compound & system & theory & remark & initial-state Ga 1s binding-energy shift (relative to its element's mean in the defect-free film) [eV] & initial-state Ga 1s binding-energy shift (relative to the same atom without the defect) [eV] \\
\hline
amorphous phase of InGaZnO$_{4}$ (270 K/ps quench) & Ga atom (neighbours O at 1.77, 1.85, 1.89 and 1.91 Å; nearest metal Ga at 2.98 Å; 2.09 Å from the defect) at an O vacancy (charge +2; the missing O was bonded to 1 In and 2 Ga; nearest metals Ga at 1.6 Å, Ga at 2.1 Å, In at 2.3 Å, In at 3.3 Å and Zn at 3.6 Å) & DFT-r2SCAN & not checked against measurements; a learned potential made the glass; includes a lasting rearrangement of the glass; without the cell's charged background, about 0.2 eV higher per unit of positive charge; with the core hole its sign may differ & 0.30 & 0.59 \\
a-In–Ga–Zn–O with cation ratio In:Ga:Zn = 2:1:1 & Ga atom (bonded to 4 O; 3.85 Å from the defect) at an O vacancy (charge 0; the missing O was bonded to 3 In and 1 Zn; nearest metals In at 1.8 Å, In at 2.0 Å, Zn at 2.1 Å, In at 2.6 Å and Ga at 3.3 Å) & DFT-r2SCAN & not checked against measurements; a learned potential made the glass; with the core hole its sign may differ & -0.11 & 0.00 \\
a-In–Ga–Zn–O with cation ratio In:Ga:Zn = 2:2:1 & Ga atom (bonded to 4 O; 2.73 Å from the defect) at interstitial H (charge +1; as a hydroxyl; nearest metals In at 2.6 Å, Ga at 2.6 Å, In at 2.7 Å, Ga at 2.7 Å and Ga at 3.0 Å) & DFT-r2SCAN & not checked against measurements; a learned potential made the glass; without the cell's charged background, about 0.2 eV higher per unit of positive charge; with the core hole its sign may differ & 0.23 & 0.22 \\
amorphous In-Ga-O with In:Ga = 1:2 & Ga atom (bonded to 4 O; 3.70 Å from the defect) at an O vacancy holding two H (charge +2; as one H on metal and a hydroxyl; the missing O was bonded to 1 In and 2 Ga; nearest metals Ga at 1.8 Å, In at 2.1 Å, Ga at 2.2 Å, In at 3.3 Å and Ga at 3.6 Å) & DFT-r2SCAN & not checked against measurements; a learned potential made the glass; the structure isn't a minimum in HSE06; without the cell's charged background, about 0.2 eV higher per unit of positive charge; with the core hole its sign may differ & 0.35 & 0.09 \\
a-In–Ga–Zn–O with cation ratio In:Ga:Zn = 1:3:2 & Ga atom (bonded to 4 O; 3.71 Å from the defect) at an O vacancy holding two H (charge +2; as one H on metal and a hydroxyl; the missing O was bonded to 1 Ga and 3 Zn; nearest metals Ga at 1.7 Å, Zn at 2.1 Å, Zn at 2.2 Å, Zn at 2.7 Å and Ga at 3.0 Å) & DFT-r2SCAN & not checked against measurements; a learned potential made the glass; includes a lasting rearrangement of the glass; without the cell's charged background, about 0.2 eV higher per unit of positive charge; with the core hole its sign may differ & -0.26 & 0.19 \\
amorphous Ga$_{2}$O$_{3}$ & Ga atom (bonded to 5 O; 3.96 Å from the defect) at an O vacancy (charge 0; the missing O was bonded to 3 Ga; nearest metals Ga at 1.4 Å, Ga at 1.5 Å, Ga at 2.3 Å, Ga at 3.2 Å and Ga at 3.6 Å) & DFT-r2SCAN & not checked against measurements; a learned potential made the glass; with the core hole its sign may differ & -0.09 & -0.03 \\
a-In–Ga–Zn–O with cation ratio In:Ga:Zn = 3:1:2 & Ga atom (bonded to 4 O; 3.20 Å from the defect) at interstitial H (charge -1; as H on metal; nearest metals Zn at 1.7 Å, Ga at 1.8 Å, In at 2.6 Å, Ga at 3.2 Å and Zn at 3.2 Å) & DFT-r2SCAN & not checked against measurements; a learned potential made the glass; usually not the lowest form at this charge; without the cell's charged background, about 0.2 eV higher per unit of positive charge; with the core hole its sign may differ & -0.57 & -0.18 \\
amorphous In-Ga-O with In:Ga = 1:5 & Ga atom (bonded to 4 O; 3.35 Å from the defect) at an O vacancy holding two H (charge 0; as two H on metals; the missing O was bonded to 1 In and 3 Ga; nearest metals Ga at 2.1 Å, Ga at 2.1 Å, In at 2.3 Å, Ga at 2.8 Å and In at 3.5 Å) & DFT-r2SCAN & not checked against measurements; a learned potential made the glass; with the core hole its sign may differ & -0.07 & -0.13 \\
amorphous In-Ga-O with In:Ga = 1:1 & Ga atom (bonded to 5 O; 3.43 Å from the defect) at interstitial H (charge -1; as H on metal; nearest metals In at 1.9 Å, In at 2.0 Å, Ga at 2.6 Å, In at 2.9 Å and Ga at 3.4 Å) & DFT-r2SCAN & not checked against measurements; a learned potential made the glass; usually not the lowest form at this charge; includes a lasting rearrangement of the glass; without the cell's charged background, about 0.2 eV higher per unit of positive charge; with the core hole its sign may differ & -0.03 & 0.00 \\
amorphous Ga-Zn oxide (Ga:Zn = 5:1) & Ga atom (bonded to 4 O; 3.76 Å from the defect) at interstitial H (charge +1; as a hydroxyl; nearest metals Ga at 2.4 Å, Zn at 2.4 Å, Ga at 2.6 Å, Ga at 3.1 Å and Ga at 3.2 Å) & DFT-r2SCAN & not checked against measurements; a learned potential made the glass; without the cell's charged background, about 0.2 eV higher per unit of positive charge; with the core hole its sign may differ & 0.42 & 0.13 \\
a-In–Ga–Zn–O with cation ratio In:Ga:Zn = 1:3:6 & Ga atom (bonded to 4 O; 3.80 Å from the defect) at an O vacancy (charge +2; the missing O was bonded to 1 Ga and 3 Zn; nearest metals Zn at 2.0 Å, Zn at 2.5 Å, Zn at 2.7 Å, Ga at 2.8 Å and Ga at 3.1 Å) & DFT-r2SCAN & not checked against measurements; a learned potential made the glass; includes a lasting rearrangement of the glass; without the cell's charged background, about 0.2 eV higher per unit of positive charge; with the core hole its sign may differ & -0.12 & -0.19 \\
amorphous In-Ga-Zn oxide (In:Ga:Zn = 1:1:2) & Ga atom (bonded to 4 O; 2.91 Å from the defect) at interstitial H (charge +1; as a hydroxyl; nearest metals In at 2.5 Å, Zn at 2.5 Å, Zn at 2.5 Å, Ga at 2.9 Å and In at 3.2 Å) & DFT-r2SCAN & not checked against measurements; a learned potential made the glass; without the cell's charged background, about 0.2 eV higher per unit of positive charge; with the core hole its sign may differ & -0.11 & -0.01 \\
a-In–Ga–Zn–O with cation ratio In:Ga:Zn = 1:2:1 & Ga atom (neighbours O at 1.88, 1.93, 1.96 and 2.02 Å; H at 1.60 Å; nearest metal Ga at 2.80 Å; 1.6 Å from the defect) at an O vacancy holding one H (charge -1; as H on metal; the missing O was bonded to 1 In and 2 Ga; nearest metals In at 1.6 Å, Ga at 1.7 Å, Ga at 2.0 Å, Zn at 3.4 Å and In at 3.8 Å) & DFT-r2SCAN & not checked against measurements; a learned potential made the glass; metals trap two of the electrons, and in HSE06 such forms are almost never as stable as charge +1; without the cell's charged background, about 0.2 eV higher per unit of positive charge; with the core hole its sign may differ & -0.10 & -0.04 \\
amorphous Ga-Zn-O with Ga:Zn = 1:2 & Ga atom (with a share of the trapped electrons; neighbours O at 1.86, 1.89 and 1.97 Å; nearest metal Zn at 2.35 Å; 3.22 Å from the defect) at an O vacancy holding one H (charge -1; as H on metal; the missing O was bonded to 2 Ga and 1 Zn; nearest metals Zn at 1.6 Å, Ga at 1.8 Å, Zn at 3.0 Å, Ga at 3.2 Å and Zn at 3.3 Å) & DFT-r2SCAN & not checked against measurements; a learned potential made the glass; metals trap two of the electrons, and in HSE06 such forms are almost never as stable as charge +1; without the cell's charged background, about 0.2 eV higher per unit of positive charge; with the core hole its sign may differ & -0.07 & -0.48 \\
amorphous In-Ga-Zn oxide (In:Ga:Zn = 2:3:1) & Ga atom (bonded to 4 O and 1 H; to 5 O without the defect; 1.87 Å from the defect) at an O vacancy holding one H (charge +1; as H on metal; the missing O was bonded to 1 In, 2 Ga and 1 Zn; nearest metals Ga at 2.0 Å, Ga at 2.2 Å, Zn at 2.2 Å, In at 2.6 Å and Ga at 2.9 Å) & DFT-r2SCAN & not checked against measurements; a learned potential made the glass; includes a lasting rearrangement of the glass; without the cell's charged background, about 0.2 eV higher per unit of positive charge; with the core hole its sign may differ & 0.30 & 0.49 \\
amorphous In-Ga oxide (In:Ga = 2:1) & Ga atom (bonded to 4 O; 2.69 Å from the defect) at interstitial H (charge -1; as H on metal; nearest metals In at 1.9 Å, In at 2.0 Å, In at 2.4 Å, Ga at 2.7 Å and Ga at 3.2 Å) & DFT-r2SCAN & not checked against measurements; a learned potential made the glass; usually not the lowest form at this charge; without the cell's charged background, about 0.2 eV higher per unit of positive charge; with the core hole its sign may differ & 0.01 & 0.03 \\